Calculated properties

formula, symmetry, system, functional, result, lab value
PbLaRhTiO6, Pc, -, r2SCAN, ρ_calc 8.05 g/cm^3; cohesive energy (E_coh) 5.84 eV atom⁻¹, -
V2W10N13, P4/mbm, -, r2SCAN, ρ_calc 12.80 g/cm^3; energy above the convex hull of competing phases 65 meV per atom; cohesive energy (E_coh) 6.62 eV atom⁻¹; total density of states (TDOS) at EF 0.21 per eV per atom, -
NbGa2Al, I-4m2, -, r2SCAN+rVV10, ρ_calc 6.93 g/cm^3; energy above the convex hull of competing phases -15 meV per atom; cohesive energy (E_coh) 4.58 eV atom⁻¹; total density of states (TDOS) at EF 0.12 per eV per atom, -
YAl3C3, Pbca, -, r2SCAN, ρ_calc 3.91 g/cm^3; energy above the convex hull of competing phases -81 meV per atom; cohesive energy (E_coh) 5.82 eV atom⁻¹, -
Ba2Nb2O5N, Pmma, -, r2SCAN, ρ_calc 6.65 g/cm^3; energy above the convex hull of competing phases 5 meV per atom; cohesive energy (E_coh) 6.43 eV atom⁻¹; total density of states (TDOS) at EF 0.19 per eV per atom, -
Sc2TaC2Br, P-6m2, -, r2SCAN, ρ_calc 7.15 g/cm^3; cohesive energy (E_coh) 6.49 eV atom⁻¹; total density of states (TDOS) at EF 0.098 per eV per atom, -
barium hexatitanate, P-1, -, r2SCAN, ρ_calc 4.56 g/cm^3; energy above the convex hull of competing phases 1 meV per atom; cohesive energy (E_coh) 6.72 eV atom⁻¹, -
AcAt3, P63/m, -, r2SCAN+rVV10, ρ_calc 7.87 g/cm^3; energy above the convex hull of competing phases -254 meV per atom, -
Cs4SnTe3Se, Pnma, -, r2SCAN, ρ_calc 3.99 g/cm^3; energy above the convex hull of competing phases 13 meV per atom; cohesive energy (E_coh) 2.81 eV atom⁻¹, -
CsTb7Ni4Cu12Si14Sb2, P4mm, -, r2SCAN, ρ_calc 7.09 g/cm^3; energy above the convex hull of competing phases 15 meV per atom; total density of states (TDOS) at EF 0.29 per eV per atom, -
Li8Cd4InSn2SbTe16, Pm, -, r2SCAN, ρ_calc 4.70 g/cm^3; energy above the convex hull of competing phases 34 meV per atom; cohesive energy (E_coh) 2.67 eV atom⁻¹, -
ordered Mg0.8Zn0.2O, I4/m, -, r2SCAN, ρ_calc 4.30 g/cm^3; energy above the convex hull of competing phases 17 meV per atom; cohesive energy (E_coh) 4.94 eV atom⁻¹, -
Ba2Gd2O5, P4mm, -, r2SCAN+rVV10, ρ_calc 6.64 g/cm^3; energy above the convex hull of competing phases 119 meV per atom; cohesive energy (E_coh) 6.30 eV atom⁻¹, -
AgMg4GaS6, P3, -, r2SCAN, ρ_calc 2.89 g/cm^3; energy above the convex hull of competing phases 24 meV per atom; cohesive energy (E_coh) 3.83 eV atom⁻¹, -
CsPt3In5Ga, Pmmn, -, r2SCAN+rVV10, ρ_calc 9.08 g/cm^3; cohesive energy (E_coh) 4.02 eV atom⁻¹; total density of states (TDOS) at EF 0.37 per eV per atom, -
SrMo2O7, P-1, -, r2SCAN, ρ_calc 4.63 g/cm^3; energy above the convex hull of competing phases 38 meV per atom; cohesive energy (E_coh) 5.75 eV atom⁻¹, -
LaY8Mn7O24, P-1, -, r2SCAN+U, ρ_calc 5.63 g/cm^3; energy above the convex hull of competing phases 78 meV per atom, -
Ag2HfI2Cl4, P-1, -, r2SCAN+rVV10, ρ_calc 5.24 g/cm^3; energy above the convex hull of competing phases 91 meV per atom; cohesive energy (E_coh) 3.59 eV atom⁻¹, -
Ba3PO4N, P21/c, -, r2SCAN, ρ_calc 5.69 g/cm^3; energy above the convex hull of competing phases 7 meV per atom; cohesive energy (E_coh) 5.48 eV atom⁻¹, -
LaNiSi, I41md, -, r2SCAN, ρ_calc 6.11 g/cm^3; energy above the convex hull of competing phases 26 meV per atom; cohesive energy (E_coh) 5.15 eV atom⁻¹; total density of states (TDOS) at EF 0.80 per eV per atom, -
stillwellite-type BaBAsO5, -, -, r2SCAN, ρ_calc 4.57 g/cm^3; energy above the convex hull of competing phases -22 meV per atom; cohesive energy (E_coh) 5.56 eV atom⁻¹, -
Hf4Pb2C3, P-3m1, -, r2SCAN, ρ_calc 12.14 g/cm^3; energy above the convex hull of competing phases 53 meV per atom; cohesive energy (E_coh) 6.76 eV atom⁻¹; total density of states (TDOS) at EF 0.49 per eV per atom, -
magnesium ditantalate, P-31m, -, r2SCAN, ρ_calc 7.63 g/cm^3; energy above the convex hull of competing phases 92 meV per atom; cohesive energy (E_coh) 6.90 eV atom⁻¹, -
CuTi15C6N10, Im-3m, spin-restricted, r2SCAN, ρ_calc 5.31 g/cm^3; cohesive energy (E_coh) 6.67 eV atom⁻¹; total density of states (TDOS) at EF 0.419 per eV per atom, -
In27BiAs26, F-43m, -, HSEsol, ρ_calc 5.79 g/cm^3; energy above the convex hull of competing phases 6 meV per atom, -
La2Lu3YMoSb2, P-6m2, -, r2SCAN, ρ_calc 7.93 g/cm^3; energy above the convex hull of competing phases 24 meV per atom; cohesive energy (E_coh) 4.63 eV atom⁻¹; total density of states (TDOS) at EF 0.50 per eV per atom, -
FeSi-type osmium monosilicide, P213, spin-restricted, r2SCAN, ρ_calc 13.46 g/cm^3; cohesive energy (E_coh) 6.77 eV atom⁻¹, "OsSi (FeSi type, P213): density = 13.71 g/cm³"
AlRhBr2Cl4, P-1, -, r2SCAN+rVV10, ρ_calc 3.48 g/cm^3; energy above the convex hull of competing phases 57 meV per atom; cohesive energy (E_coh) 3.44 eV atom⁻¹, -
Ti3Sn2B4, P-3m1, -, PBEsol, ρ_calc 6.28 g/cm^3; energy above the convex hull of competing phases 72 meV per atom; total density of states (TDOS) at EF 0.28 per eV per atom, -
MnFeAs, P-62m, -, r2SCAN, ρ_calc 7.26 g/cm^3; energy above the convex hull of competing phases 91 meV per atom; cohesive energy (E_coh) 3.79 eV atom⁻¹; total density of states (TDOS) at EF 0.40 per eV per atom, -
Ta3S4, P63/m, -, r2SCAN, ρ_calc 8.30 g/cm^3; energy above the convex hull of competing phases 22 meV per atom; cohesive energy (E_coh) 6.24 eV atom⁻¹; total density of states (TDOS) at EF 0.44 per eV per atom, -
Sc3Zr3Ni2H, Cm, -, r2SCAN, ρ_calc 5.37 g/cm^3; cohesive energy (E_coh) 4.84 eV atom⁻¹; total density of states (TDOS) at EF 0.818 per eV per atom, -